Calculations on Cd₃Ge₅Cl₁₆ in Cm, #8 with r2SCAN+rVV10 yield a minimum Ge–Cl interatomic distance of 2.40 Å and a minimum Cd–Cl interatomic distance of 2.56 Å.
With r2SCAN+rVV10, we obtain for LiInPu₂Cl₈ in P2/m, #10 a minimum Li–Cl interatomic distance of 2.54 Å, a minimum Pu–Cl interatomic distance of 2.67 Å and a minimum In–Cl interatomic distance of 3.03 Å.
With r²SCAN, we obtain for Ti₃RhP₂ in P4̄m2, #115 a minimum Ti–P interatomic distance of 2.48 Å and a minimum Ti–Rh interatomic distance of 2.55 Å.
With r2SCAN+rVV10, we obtain for Pd₅RhTe₁₂ in C2/m, #12 a minimum Rh–Te interatomic distance of 2.65 Å and a minimum Pd–Te interatomic distance of 2.69 Å.
Calculations on CsTlNiF₆ in Imma, #74 with r2SCAN+U yield a minimum Ni–F interatomic distance of 1.95 Å, a minimum Tl–F interatomic distance of 2.15 Å and a minimum Cs–F interatomic distance of 3.09 Å.
With r²SCAN, we obtain for NaCeS₂ in R3̄m, #166 a minimum Ce–S interatomic distance of 2.87 Å and a minimum Na–S interatomic distance of 2.98 Å.
With r²SCAN, we obtain for CsH₅I₂O₆F₄ in P2₁/c, #14 a minimum H–O interatomic distance of 0.99 Å, a minimum I–O interatomic distance of 1.77 Å, a minimum I–F interatomic distance of 2.00 Å and a minimum Cs–F interatomic distance of 3.08 Å.
With r²SCAN, we obtain for Mo₆GaGe in Pm3̄, #200 a NN Mo–Mo separation of 2.47 Å, a minimum Mo–Ga interatomic distance of 2.76 Å and a minimum Mo–Ge interatomic distance of 2.76 Å.
Calculations on PbNi(SeO₃)₂ in Pnma, #62 with r2SCAN+U yield a minimum Se–O interatomic distance of 1.66 Å, a minimum Ni–O interatomic distance of 2.02 Å and a minimum Pb–O interatomic distance of 2.54 Å.
Calculations on Gd₂Re₂C₃ in C2/m, #12 with r²SCAN yield a minimum Re–C interatomic distance of 1.99 Å and a minimum Gd–C interatomic distance of 2.44 Å.
With r2SCAN+rVV10, we obtain for Rb₃BeCl₅ in I4/mcm, #140 a minimum Be–Cl interatomic distance of 2.03 Å and a minimum Rb–Cl interatomic distance of 3.24 Å.
Calculations on ScPd₄ in Imma, #74 with r²SCAN yield a NN Pd–Pd separation of 2.60 Å and a minimum Sc–Pd interatomic distance of 2.75 Å.
With r²SCAN, we obtain for Y₃HfNi₈ in R3m, #160 a NN Ni–Ni separation of 2.45 Å, a minimum Y–Ni interatomic distance of 2.86 Å and a minimum Hf–Ni interatomic distance of 2.88 Å.
With r²SCAN, we obtain for Ni₅In in Cmmm, #65 a NN Ni–Ni separation of 2.43 Å and a minimum Ni–In interatomic distance of 2.57 Å.
Calculations on MgAg2Ga2 in I4/mmm with r²SCAN yield a NN Ga–Ga separation of 2.64 Å, a NN Ag–Ag separation of 2.72 Å and a minimum Mg–Ag interatomic distance of 2.97 Å.
With r²SCAN, we obtain for Ca₂YAg in P4mm, #99 a minimum Y–Ag interatomic distance of 3.06 Å, a minimum Ca–Ag interatomic distance of 3.25 Å and a NN Ca–Ca separation of 3.70 Å.
With r2SCAN+rVV10, we obtain for NaTlSbBr₆ in P312, #149 a minimum Sb–Br interatomic distance of 2.72 Å, a minimum Na–Br interatomic distance of 2.92 Å and a minimum Tl–Br interatomic distance of 3.12 Å.
With r²SCAN, we obtain for ordered ScHf₁.₅Ti₀.₅N₃ in C2/m, #12 a minimum Hf–N interatomic distance of 2.21 Å, a minimum Sc–N interatomic distance of 2.23 Å and a minimum Ti–N interatomic distance of 2.23 Å.
With r²SCAN, we obtain for LiTiO(PO₄) in P1̄, #2 a minimum P–O interatomic distance of 1.53 Å, a minimum Ti–O interatomic distance of 1.74 Å and a minimum Li–O interatomic distance of 1.92 Å.
Calculations on C₄H₃KN₂O₂S in P2/c, #13 with r2SCAN+rVV10 yield a minimum N–H interatomic distance of 1.03 Å, a minimum C–H interatomic distance of 1.08 Å, a minimum C–O interatomic distance of 1.26 Å, a minimum C–N interatomic distance of 1.35 Å, a minimum C–S interatomic distance of 1.68 Å and a minimum K–O interatomic distance of 2.72 Å.
Calculations on SrBi₂Cu₂O₄Se₂ in I4/mmm, #139 with r2SCAN+rVV10 yield a minimum Bi–O interatomic distance of 2.18 Å, a minimum Cu–Se interatomic distance of 2.43 Å and a minimum Sr–O interatomic distance of 2.54 Å.
Calculations on Pt₃Ag₇ in C2/m, #12 with r²SCAN yield a NN Pt–Pt separation of 2.81 Å, a minimum Pt–Ag interatomic distance of 2.83 Å and a NN Ag–Ag separation of 2.85 Å.
Calculations on Ac₄PtSe₃ in Cmmm, #65 with r2SCAN+rVV10 yield a minimum Pt–Ac interatomic distance of 3.01 Å and a minimum Ac–Se interatomic distance of 3.14 Å.
Calculations on InNpI6 in C2 with r2SCAN+rVV10 yield a minimum In–I interatomic distance of 2.93 Å and a minimum Np–I interatomic distance of 3.11 Å.